Crystal & System & Method & Average O–In bond length (4 bonds of the defect O, 64-site supercell, single k-point) [Å] & Total spin moment m_spin [μ_B] \\
\hline
indium phosphide (InP) & oxygen replacing phosphorus, defect with full tetrahedral symmetry, q = +1 & r2SCAN & 2.368 & 0 \\